{"formula": "Ga3PAs2", "sg": "Cm", "case": "-1% uniaxial strain along [010]", "xc": "DFT (PBE)", "energy relative to the unstrained structure [meV atom⁻¹]": 0.818, "uniaxial stress σ (positive in tension) [GPa]": -1.159}
{"formula": "Al4PAs2Sb", "sg": "Pmm2", "case": "uniaxial strain ε = -1% along [001]", "xc": "MACE-MPA-0 (machine-learned potential)", "energy relative to the unstrained structure [meV atom⁻¹]": 0.449, "uniaxial stress σ (positive in tension) [GPa]": -0.589}
{"formula": "rutile SnO2", "sg": "P4_2/mnm", "case": "biaxial ε∥ = +2%, (001) plane", "xc": "rigid-ion Morse (force field)", "energy relative to the unstrained structure [meV atom⁻¹]": 11.74, "half-trace of the in-plane stress tensor (compression negative) [GPa]": 7.612}
{"formula": "CuAl", "sg": "R-3m", "case": "biaxial ε∥ = +2.4%, (10-10) plane", "xc": "EAM (force field)", "energy relative to the unstrained structure [meV atom⁻¹]": 9.090, "half-trace of the in-plane stress tensor (compression negative) [GPa]": 4.504}